Simulation summary

crystal & case & functional & remark & Zn 1s binding energy shift in the initial-state approximation, relative to the Zn mean in the pristine film [eV] & initial-state ΔBE(Zn 1s) vs. the same atom without the defect [eV] \\
\hline
low-density a-InGaZnO$_{4}$ model with ρ = 4.75 g·cm⁻³ & Zn atom (bonded to 3 O; to 4 O without the defect; 2.56 Å from the defect) at an O vacancy (charge 0; the missing O was bonded to 1 In and 2 Zn; nearest metals In at 2.0 Å, Zn at 2.2 Å, Zn at 2.6 Å, Ga at 3.1 Å and Ga at 3.3 Å) & r2SCAN & not checked against measurements; a learned potential made the glass; includes a lasting rearrangement of the glass; with the core hole its sign may differ & 0.75 & 0.88 \\